| crystal | functional | remark | base-10 logarithm of the forward reaction rate constant in s⁻¹ at 200 °C | base-10 logarithm of the forward reaction rate constant in s⁻¹ at 300 °C | base-10 logarithm of the forward reaction rate constant in s⁻¹ at 400 °C |
|---|---|---|---|---|---|
| reaction W((CH3)3CN)* → W(CH3C(CH2)(CH3)N)* + H* on W(110) | harmonic transition-state theory on optB88-vdW//rev-vdW-DF2 | the same calculation in rev-vdW-DF2 missed its lab check on barriers; a bond is so stretched that an adsorbate may be little more than its pieces; a ligand is bound by another atom than usual; the barrier may be too low, as DFT didn't follow the whole path | 5.8 | 7.0 | 7.8 |